Computed values

ferroelectric lithium tantalate (space group R3c), (11-20) surface plane, 10.3 Å film
functional: DFT-PBEsol
ionization potential: 6.83 eV